Computed values

* cubic FeGa4 [Im-3m, no. 229]: r2SCAN maximum local moment m_max 1.91 Bohr magnetons, μ0M 0.25 T, spin polarization ratio at the Fermi energy (absolute value) 66 %, ferromagnetic stabilization energy relative to the lowest competing magnetic order 216 meV per magnetic atom
* tetragonal strontium orthostannate (Sr2SnO4) [P42/ncm, no. 138]: r2SCAN, without spin-orbit coupling, over all directions me* 0.41 mₑ
* monoclinic Ca2ScRuO6 [P21/c, no. 14]: r2SCAN, with HSE06's ε∞ highest zone-centre vibrational frequency including the LO shift 770 cm-1
* orthorhombic Y3Ni2Ge3(010) surface [Cmcm, no. 63], non-spin-polarized: r2SCAN workfunction 2.91 eV
* orthorhombic cobalt niobate (CoNb2O6) [Pbcn, no. 60]: r2SCAN+U (remark: without scattering by spins) lattice thermal conductivity along the a axis at 300 K from the Boltzmann transport equation with r2SCAN+U 4.82 W/(m·K), lattice contribution to the thermal conductivity along b at 300 K (Peierls–Boltzmann equation, r2SCAN with a Hubbard U correction) 4.87 W/(m·K), κph ∥ c (300 K, BTE, r2SCAN with Hubbard U) 6.89 W/(m·K), r2SCAN+U Boltzmann-transport lattice thermal conductivity κl along the highest-κ direction at 300 K 6.89 W/(m·K), average κL at 300 K without isotope scattering (r2SCAN+U, phonon BTE) 5.54 W/(m·K)
* monoclinic Na4Ca2MgGe2N6 [C2/m, no. 12]: HSE06 theoretical smallest valence-to-conduction band separation at the same k-point 3.07 eV
* orthorhombic manganese tellurite (MnTeO3) [Pnma, no. 62]: PBEsol+DMFT at 600 K with no U on the anions, paramagnetic, at long wavelengths long-wavelength refractive index from DMFT 2.286
* tetragonal TmSc2Bi [P4/mmm, no. 123]: r2SCAN (remark: 4f levels left out) theoretical bandgap 0.00 eV
* cubic magnesium polonide (MgPo) [F-43m, no. 216]: r2SCAN formation energy -0.77 eV/atom
* hexagonal Sc2InS [P63/mmc, no. 194]: r2SCAN bulk modulus 82 GPa
* MgZr5Ru6 [P-3m1]: r2SCAN volume 16.9 Å^3/atom
* monoclinic Cu2HgSiTe3S(001) surface [Cm, no. 8]: r2SCAN (remark: may be polar) surface energy per unit area 0.69 J/m2
* ε-silver vanadium oxide: r2SCAN+rVV10 formation energy -2.15 eV/atom
* Y2BC2 [I4/mmm]: r2SCAN formation energy -0.59 eV/atom
* cubic Cd4Te3Se [P-43m, no. 215]: HSE06 theoretical smallest valence-to-conduction band separation at the same k-point 1.44 eV
* orthorhombic Y3HgTe2(103) surface [Immm, no. 71]: r2SCAN+rVV10 workfunction 3.36 eV
* C14 TiZn2(11-22) surface [P63/mmc, no. 194]: r2SCAN workfunction 4.21 eV
* schafarzikite-type MgSb2O4: r2SCAN ε∞ 4.20, min ω_opt(Γ) 57 cm-1, highest zone-centre vibrational frequency including the LO shift 751 cm-1
* monoclinic SrPd3Bi2 [C2/m, no. 12]: r2SCAN+rVV10 bulk modulus 78 GPa
* monoclinic HgTeSe2 [P21, no. 4]: HSE06+D3 formation energy -0.10 eV/atom
* huntite-type SmAl3(BO3)4: HSE06 (remark: 4f levels left out) theoretical smallest valence-to-conduction band separation at the same k-point 7.33 eV
* Y5Te8 [C2/m]: r2SCAN+rVV10 formation energy -1.54 eV/atom
* orthorhombic MgSiAsP [I212121, no. 24]: r2SCAN a-axis lattice thermal conductivity at 300 K (r2SCAN, phonon BTE) 17.44 W/(m·K), lattice thermal conductivity along the b axis at 300 K (BTE, r2SCAN) 19.11 W/(m·K), r2SCAN BTE lattice thermal conductivity along c at 300 K 16.45 W/(m·K), r2SCAN BTE mean free path Λ50 at 50% thermal conductivity accumulation at 300 K 200.2 nm, lattice contribution to the thermal conductivity at 300 K (directional average, single isotope per element, r2SCAN + BTE) 17.92 W/(m·K), 4ph scattering rate Γ_4ph normalised by the total rate for heat-carrying modes at 300 K (BTE with r2SCAN force constants) 7.1 %
* rhombohedral Fe6CoAl [R-3m, no. 166], gap: HSE06: Meep, on r2SCAN mask-induced best-focus difference between two pitches 8.1 nm, image contrast of the mask's dense lines 96.3 %